Fe₂PtNiSi₄ (Amm2) was studied in OFR2, where its density of states within about 0.2 eV of the Fermi level equals 0.465 states/eV per atom, its spin polarisation near the Fermi level equals -49.52 % and its largest spin moment on one atom equals 1.351 μB.

BaCrS₂ (P4/nmm) (↑↑↓↓ spin order) was studied in PBEsol+SOC, where its largest spin moment on one atom equals 3.183 μB, its largest orbital moment on one atom, in size equals 0.009 μB and its energy relative to the parallel start equals 33.01 meV per Cr atom.

HfSnPt₂S₈ (P2/m) was studied in rVV10, where its volume equals 21 Å³ per atom.

Within MS-PBEl, CsRbP2O5 (P1) is found to have a theoretical smallest direct gap of 4.896 eV.

Within HSE06+BSE, Ruddlesden-Popper Ba₂SnO₄ (I4/mmm) is found to have a refractive index at 589 nm with excitons of 2.134.

Within LDA, C₄Cl₃CoO₄Pb (R3) is found to have a volume of 18 Å³ per atom.

Within r2SCAN, YAs (Pm3̄m) (in the YSb lattice) is found to have a density of states within about 0.2 eV of the Fermi level of 0.361 states/eV per atom.

Within PET-OMat-S (machine-learned potential), Mg4HgSe5 (I4/mmm) is found to have a lowest optical phonon at the zone centre (negative if imaginary) of 28.76 cm⁻¹.

Na₂OsCl₆ (R3̄) (-1.5% (0001) biaxial strain) was studied in optPBE-vdW, where its magnetic moment equals 0.2 μB per atom.

Ni₂CoIn₂ (P3m1) was studied in PET-OMat-S (machine-learned potential), where its shear modulus (Hill average) equals 25.62 GPa, its Young's modulus (Hill average) equals 71.18 GPa, its elastic constant C11 equals 137.5 GPa, its elastic constant C12 equals 107.0 GPa, its elastic constant C13 equals 69.51 GPa and its elastic constant C33 equals 199.7 GPa.

Within r2SCAN, Cr₂TiTe₂Se₂ (Cm) (-1.5% strain along [100], no Poisson relaxation) is found to have a magnetic moment of 1.1 μB per atom.

HfZrTi₂Pd₂ (P4mm) was studied in SevenNet-0 (machine-learned potential), where its energy relative to the I4/mmm order with 100% unlike pairs equals -0.375 meV/atom.